Computed values

elementary step cyclo[C(C(C)(CH3))CHCHC(CO)CHCH]* + O* -> cyclo[C(C(C)(CH2))CHCHC(CO)CHCH]* + OH* on the Ru(10-11) surface by RPBE//rev-vdW-DF2 -> activation energy relative to the separately adsorbed reactants 1.36 eV
CH2CH(CH2)O* + O* → CH2CH(CH)O* + OH* step on the (111) surface of Ir by optB88-vdW//rev-vdW-DF2 (remark: the same calculation in rev-vdW-DF2 missed its lab check) -> activation energy relative to the separately adsorbed reactants 1.36 eV
surface step Mo(OH)* + H* → Mo* + H2O* on the Mo(321) surface by optB88-vdW//rev-vdW-DF2 (remark: the same calculation in rev-vdW-DF2 missed its lab check; the saddle is only one stage's, and another may be higher; DFT didn't follow the whole path) -> activation energy relative to the separately adsorbed reactants 1.94 eV
CH3CH* + O* → CH3C* + OH* step on the (211) surface of Rh by r2SCAN+rVV10//rev-vdW-DF2 (remark: the same calculation in rev-vdW-DF2 missed its lab check; the slab's lower magnetic state isn't used) -> activation energy relative to the separately adsorbed reactants 1.13 eV